Calculated properties

sodium lithium sulfide NaLiS (F4̄3m) by PET-OMAD-S (machine-learned potential) -> G_VRH 11.62 GPa, E_Hill 32.02 GPa, elastic stiffness c11 71.99 GPa, elastic stiffness c12 29.65 GPa, elastic stiffness c44 7.59 GPa, ν_VRH 0.378
cobalt gold silicide CoAuSi₄ (R3̄m) by PET-OMat-S (machine-learned potential) -> G_VRH 26.03 GPa, E_Hill 73.38 GPa, elastic stiffness c11 205.3 GPa, elastic stiffness c12 136.2 GPa, elastic stiffness c13 92.24 GPa, elastic stiffness c33 178.7 GPa
Au-Ag-Pd-In compound Au₂Ag₅PdIn₂ (Pm) by SevenNet-l3i5 (machine-learned potential) -> G_VRH 11.99 GPa, E_Hill 34.33 GPa, maximum zone-centre phonon frequency ω_max of the modelled cell 162.7 cm^-1, formation energy referenced to the R3m phases of AuAg₃In and AuPd₃In -26.89 meV atom⁻¹, ν_VRH 0.432, longitudinal wave velocity of the polycrystalline aggregate 2.996 km/s
GaVC2 (P63mc) by MACE-MPA-0 (machine-learned potential) -> G_VRH 61.48 GPa, E_Hill 164.4 GPa, elastic stiffness c11 269.9 GPa, elastic stiffness c12 137.7 GPa, elastic stiffness c13 117.0 GPa, elastic stiffness c33 238.6 GPa
MgS₄SiZn (Imma) by MACE-MPA-0 (machine-learned potential) -> G_VRH 27.36 GPa, E_Hill 73.48 GPa, maximum zone-centre phonon frequency ω_max of the modelled cell 400.1 cm^-1, ν_VRH 0.343, longitudinal wave velocity of the polycrystalline aggregate 6.101 km/s, transverse sound velocity vt of the polycrystalline aggregate 2.984 km/s
AsBaPPd₂ (P4/mmm) by DFT-PBEsol -> G_VRH 27.74 GPa, E_Hill 73.17 GPa, elastic stiffness c11 151.1 GPa, elastic stiffness c12 31.76 GPa, elastic stiffness c13 46.38 GPa, elastic stiffness c33 77.76 GPa
HO₃Zr₂ (Pn3̄m) by MACE-MPA-0 (machine-learned potential) -> G_VRH 72.16 GPa, E_Hill 194.9 GPa, maximum zone-centre phonon frequency ω_max of the modelled cell 1015 cm^-1, ν_VRH 0.351, longitudinal wave velocity of the polycrystalline aggregate 7.354 km/s, transverse sound velocity vt of the polycrystalline aggregate 3.526 km/s
yttrium indium nitride Y₅InN₆ (C2/m) by PET-OMAD-S+D3(BJ) (machine-learned potential) -> G_VRH 108.9 GPa, E_Hill 269.2 GPa, maximum zone-centre phonon frequency ω_max of the modelled cell 585.9 cm^-1
S₂Se₂TeZn₅ (Imm2) by DFT-PBEsol -> G_VRH 29.35 GPa, E_Hill 76.72 GPa, ν_VRH 0.307, longitudinal wave velocity of the polycrystalline aggregate 4.550 km/s, transverse sound velocity vt of the polycrystalline aggregate 2.401 km/s
Cs2SnICl5 (I4mm) by PET-OMat-S (machine-learned potential) -> G_VRH 4.28 GPa, E_Hill 10.90 GPa, maximum zone-centre phonon frequency ω_max of the modelled cell 277.0 cm^-1, ν_VRH 0.274, longitudinal wave velocity of the polycrystalline aggregate 2.011 km/s, transverse sound velocity vt of the polycrystalline aggregate 1.122 km/s
As3P (R-3m) by r2SCAN+D3(BJ) -> G_VRH 31.07 GPa, E_Hill 75.65 GPa, elastic stiffness c11 141.1 GPa, elastic stiffness c12 46.89 GPa, elastic stiffness c13 34.15 GPa, elastic stiffness c33 29.48 GPa
Fe-Co-Ni compound Fe₃CoNi₈ (Pmmm) by MACE-MPA-0 (machine-learned potential) -> G_VRH 101.7 GPa, E_Hill 262.0 GPa, ν_VRH 0.288
AlGaNP (P3m1) by DFT-PBE (remark: doubtful) -> G_VRH 54.69 GPa, E_Hill 140.7 GPa, elastic stiffness c11 178.6 GPa, elastic stiffness c12 81.33 GPa, elastic stiffness c13 61.51 GPa, elastic stiffness c33 223.4 GPa
lithium tantalum niobium oxide Li₂TaNbO₆ (R3) by AM05 -> G_VRH 75.90 GPa, E_Hill 185.9 GPa, ν_VRH 0.225, longitudinal wave velocity of the polycrystalline aggregate 5.978 km/s, transverse sound velocity vt of the polycrystalline aggregate 3.563 km/s, Debye temperature derived from elastic moduli 533.6 K
GeLi₁₈Si₇ (P3m1) by PET-OMat-S (machine-learned potential) -> G_VRH 29.02 GPa, E_Hill 69.52 GPa, maximum zone-centre phonon frequency ω_max of the modelled cell 484.8 cm^-1, formation energy referenced to the P63/mmc phases of Li₉Ge₄ and Li₉Si₄ 1.007 meV atom⁻¹, ν_VRH 0.198, longitudinal wave velocity of the polycrystalline aggregate 6.767 km/s
PtNiCuZn (Pmm2) by PET-OMat-S (machine-learned potential) -> G_VRH 52.79 GPa, E_Hill 143.0 GPa, ν_VRH 0.355, longitudinal wave velocity of the polycrystalline aggregate 4.383 km/s, transverse sound velocity vt of the polycrystalline aggregate 2.080 km/s, Debye temperature derived from elastic moduli 296.1 K